nickel aluminum silicide (Ni4Al3Si) (P-3m1), (0001) surface by BEEF-vdW, on RPBE's structures → OH adsorption energy (BEEF-vdW) -1.09 eV, energy of adsorption Ead of chlorine at the BEEF-vdW level -1.54 eV, BEEF-vdW adsorption energy of Cl relative to that of OH -0.45 eV
intermetallic Re2ZnAl (P4mm) by DFT-r2SCAN → bulk elastic modulus 218 GPa
aluminium chromate (Al2Cr3O12) (R-3) by r2SCANh → theoretical electronic band gap 3.50 eV
angelellite (Fe4O3(AsO4)2) (P-1) by DFT-HSE06 → theoretical smallest valence-to-conduction band separation at the same k-point 3.44 eV
Zn4In3Ga3As6Te4 (P1) by r2SCAN+rVV10 → theoretical electronic band gap 0.85 eV
Cu2GaAlTe4 (Pmn21), (010) surface by DFT-r2SCAN → ionization potential (IP) 4.68 eV
thallium ruthenium oxide (Tl4Ru4O13) (R-3m) by DFT-r2SCAN → bulk elastic modulus 154 GPa
Nd3NS3 (Pnma) by DFT-HSE06 (remark: 4f levels left out) → theoretical smallest valence-to-conduction band separation at the same k-point 2.02 eV
strontium calcium lead oxide (SrCaPb2O6) (R3), V_O^0, O-rich by DFT-r2SCAN → defect formation energy 2.44 eV
intermetallic Ni2VPb (Cmcm) by DFT-r2SCAN → net spin moment 0.00 μB/atom
C15 LaPt2 (Fd-3m), V_La^0, La-rich by DFT-r2SCAN → defect formation energy 1.13 eV
magnesium nickel fluoride (MgNiF6) (R-3) by r2SCAN+rVV10 → net spin moment 0.00 μB/atom
K2SeS4 (P21212) by rev-vdW-DF2 → cell volume per atom 31.8 A^3/atom
LiNbF6 (P-31c) by G0W0 with spin-orbit coupling → theoretical electronic band gap 9.95 eV
intermetallic TiTa3Pt8 (Amm2) by DFT-r2SCAN → net spin moment 0.00 μB/atom
pyrochlore samarium digermanate, V_O^0, O-rich by DFT-r2SCAN → defect formation energy 5.44 eV
KAgSc2V4O14 (Pc) by DFT-HSE06 → formation enthalpy -2.59 eV/atom
scandium sesquiselenide (Sc2Se3) (Fddd), (010) surface by the study of adsorption in HSE06 (starting from r2SCAN's structures) → ΔE_O* (HSE06) 1.08 eV, ΔE_S* (HSE06) 0.05 eV, HSE06 adsorption energy of O relative to that of S 1.04 eV
Be2GeSiAs4 (I-4) by DFT-r2SCAN → formation enthalpy -0.27 eV/atom
neodymium phosphide (NdP2) (P21/c) by DFT-r2SCAN → crystallographic density Dx 5.26 g cm⁻³, energy relative to competing phases 19 meV atom⁻¹, density of states at the Fermi level 0.04 per eV per atom
Ba2Sc5Pt4Sb5S2 (I-4m2) by DFT-r2SCAN → surface energy of the most stable facet and termination 0.27 J m-2, electron work function for the energetically most favorable surface orientation and termination 1.45 eV
Ti3Te2O12 (R-3) by DFT-HSE06 → cell volume per atom 16.5 A^3/atom
scandium tantalum carbide (Sc4Ta3C7) (R-3m) by DFT-r2SCAN → formation enthalpy -0.75 eV/atom
Ag2HgSnTeS3 (Cm), (010) surface by DFT-r2SCAN (remark: on (010), next to Hg and S) → r²SCAN barrier height Eb for dissociative chemisorption of gaseous H2 0.84 eV, H2 dissociation TS energy (r2SCAN) 0.84 eV